We ran r²SCAN+rVV10 on Cs<sub>3</sub>KAu<sub>4</sub> [Im-3m] and found that its D<sub>calc</sub> is 7.24 g/cc, its decomposition energy (negative if stable) is 35 meV atom⁻¹ and its crystal binding energy relative to isolated atoms is 2.59 eV per atom. Experiment gives InTe (tetragonal, I4/mcm) a density of 6.29 g/cm³. When rock-salt InTe is calculated with r²SCAN, the D<sub>calc</sub> is 6.66 g/cc, the crystal binding energy relative to isolated atoms is 2.72 eV per atom and the density of states at the Fermi level is 0.46 per eV per atom. We ran r²SCAN+rVV10 on Pd<sub>4</sub>Zn<sub>3</sub>I [I4/mmm] and found that its D<sub>calc</sub> is 9.03 g/cc, its decomposition energy (negative if stable) is 58 meV atom⁻¹, its crystal binding energy relative to isolated atoms is 3.53 eV per atom and its density of states at the Fermi level is 0.33 per eV per atom. When NbCoP [Pnma] is calculated with PBEsol, the D<sub>calc</sub> is 8.15 g/cc and the density of states at the Fermi level is 0.74 per eV per atom. We ran r²SCAN+rVV10 on Li<sub>2</sub>S<sub>2</sub> [P6<sub>3</sub>/mmc] and found that its D<sub>calc</sub> is 2.01 g/cc, its decomposition energy (negative if stable) is 56 meV atom⁻¹ and its crystal binding energy relative to isolated atoms is 3.43 eV per atom. When RbAlF<sub>4</sub> [P4/mmm] is calculated with r²SCAN+rVV10, the D<sub>calc</sub> is 3.79 g/cc, the decomposition energy (negative if stable) is 7 meV atom⁻¹ and the crystal binding energy relative to isolated atoms is 5.05 eV per atom. Experimentally, Cu2GeS3 (tetragonal) has a density of 4.46 g/cm³ (experimental, not X-ray). When Cu<sub>2</sub>GeS<sub>3</sub> [Cmc2<sub>1</sub>] is calculated with r²SCAN, the D<sub>calc</sub> is 4.48 g/cc, the decomposition energy (negative if stable) is 16 meV atom⁻¹ and the crystal binding energy relative to isolated atoms is 3.82 eV per atom. When Li<sub>2</sub>NiOs<sub>3</sub>Si<sub>2</sub> [P-4m2] is calculated with r²SCAN, the D<sub>calc</sub> is 12.38 g/cc, the decomposition energy (negative if stable) is 127 meV atom⁻¹, the crystal binding energy relative to isolated atoms is 5.37 eV per atom and the density of states at the Fermi level is 0.61 per eV per atom. We ran r²SCAN on Li<sub>2</sub>CuGe [Fm-3m] and found that its D<sub>calc</sub> is 4.75 g/cc, its decomposition energy (negative if stable) is 205 meV atom⁻¹, its crystal binding energy relative to isolated atoms is 2.85 eV per atom and its density of states at the Fermi level is 0.28 per eV per atom. When Ba2ThTeO6 [R-3] is calculated with r²SCAN, the D<sub>calc</sub> is 7.07 g/cc and the crystal binding energy relative to isolated atoms is 5.65 eV per atom. Experimentally, SrPd5 (P6/mmm) has a density of 9.266 g/cm³ (Cu5Ca type). When SrPd<sub>5</sub> [P6/mmm] is calculated with r²SCAN, the D<sub>calc</sub> is 9.19 g/cc and the density of states at the Fermi level is 0.86 per eV per atom. When KNaNiF6 [F-43m] is calculated with r²SCAN+U, the D<sub>calc</sub> is 3.29 g/cc and the decomposition energy (negative if stable) is 30 meV atom⁻¹. We ran PBEsol on LiMg<sub>2</sub>HgCd<sub>2</sub> [Pmma] and found that its D<sub>calc</sub> is 6.78 g/cc and its density of states at the Fermi level is 0.29 per eV per atom. We ran r²SCAN on delafossite CuRhO2 [R-3m] and found that its D<sub>calc</sub> is 7.04 g/cc, its decomposition energy (negative if stable) is -36 meV atom⁻¹ and its crystal binding energy relative to isolated atoms is 4.56 eV per atom. We ran PBEsol on La4GeI5 [C2/m] and found that its D<sub>calc</sub> is 5.66 g/cc and its density of states at the Fermi level is 0.49 per eV per atom. We ran r²SCAN on CsTa(PO4)2 [C2/m, No. 12] and found that its D<sub>calc</sub> is 4.12 g/cc, its decomposition energy (negative if stable) is -26 meV atom⁻¹ and its crystal binding energy relative to isolated atoms is 5.87 eV per atom. When Ba3UO6 [R-3] is calculated with r²SCAN, the D<sub>calc</sub> is 6.13 g/cc, the decomposition energy (negative if stable) is 15 meV atom⁻¹ and the crystal binding energy relative to isolated atoms is 6.14 eV per atom. We ran r²SCAN on BaPd [Pm-3m] and found that its D<sub>calc</sub> is 6.98 g/cc, its decomposition energy (negative if stable) is 78 meV atom⁻¹, its crystal binding energy relative to isolated atoms is 3.58 eV per atom and its density of states at the Fermi level is 0.06 per eV per atom. We ran r²SCAN on CsF<sub>5</sub> [Imm2] and found that its D<sub>calc</sub> is 3.53 g/cc, its decomposition energy (negative if stable) is 20 meV atom⁻¹ and its crystal binding energy relative to isolated atoms is 1.89 eV per atom. Measurements on NbS2Cl2 (monoclinic, C2/m) find a density of 3.45 g/cm³ (X-ray density). When NbS<sub>2</sub>Cl<sub>2</sub> [Cc] is calculated with r²SCAN+rVV10, the D<sub>calc</sub> is 3.35 g/cc, the decomposition energy (negative if stable) is 8 meV atom⁻¹ and the crystal binding energy relative to isolated atoms is 4.39 eV per atom. We ran r²SCAN on LuNiOsSi<sub>2</sub> [I-4m2] and found that its D<sub>calc</sub> is 10.47 g/cc, its decomposition energy (negative if stable) is 2 meV atom⁻¹, its crystal binding energy relative to isolated atoms is 6.08 eV per atom and its density of states at the Fermi level is 0.37 per eV per atom. We ran r²SCAN+rVV10 on ThTe<sub>2</sub> [P4/nmm] and found that its D<sub>calc</sub> is 8.35 g/cc and its crystal binding energy relative to isolated atoms is 5.09 eV per atom. We ran r²SCAN on La<sub>4</sub>PdTl<sub>12</sub> [Im-3m] and found that its D<sub>calc</sub> is 10.97 g/cc, its decomposition energy (negative if stable) is 21 meV atom⁻¹, its crystal binding energy relative to isolated atoms is 3.05 eV per atom and its density of states at the Fermi level is 0.38 per eV per atom. When Mg<sub>3</sub>Hg<sub>4</sub>Pb [P4/mmm] is calculated with PBEsol, the D<sub>calc</sub> is 10.29 g/cc and the density of states at the Fermi level is 0.30 per eV per atom.